* CoPdN (P4/mmm, No. 123), face: (0 0 1): r²SCAN, with faces that a learned potential relaxed and DFT didn't formation energy of a 5 nm nanoparticle from MLIP-relaxed slabs (no DFT relaxation) 0.361 eV/atom
* CsAsSe₆ (Pmn2₁, No. 31): r²SCAN+rVV10, with faces that a learned potential relaxed and DFT didn't formation energy of a 5 nm nanoparticle from MLIP-relaxed slabs (no DFT relaxation) -0.270 eV/atom
* CaFe₄Ga₂ (P4₂/mnm, No. 136): r²SCAN, with faces that a learned potential relaxed and DFT didn't formation energy of a 5 nm nanoparticle from MLIP-relaxed slabs (no DFT relaxation) 0.127 eV/atom
* Ga4Si3P3N13 (P-43n): r²SCAN, with faces that a learned potential relaxed and DFT didn't formation energy of a 5 nm nanoparticle from MLIP-relaxed slabs (no DFT relaxation) -0.563 eV/atom
* ScC₈ (P6/mmm, No. 191): r²SCAN, with faces that a learned potential relaxed and DFT didn't formation energy of a 5 nm nanoparticle from MLIP-relaxed slabs (no DFT relaxation) 0.118 eV/atom
* SrScSb (P4/nmm, No. 129): r²SCAN+rVV10, with faces that a learned potential relaxed and DFT didn't formation energy of a 5 nm nanoparticle from MLIP-relaxed slabs (no DFT relaxation) -0.787 eV/atom
* LaBi7Se12 (P21/m), face: (2 0 -1): r²SCAN+rVV10, with faces that a learned potential relaxed and DFT didn't formation energy of a 5 nm nanoparticle from MLIP-relaxed slabs (no DFT relaxation) -0.558 eV/atom
* MgSeO₄·2H₂O (R3, No. 146): r²SCAN, with faces that a learned potential relaxed and DFT didn't formation energy of a 5 nm nanoparticle from MLIP-relaxed slabs (no DFT relaxation) -1.262 eV/atom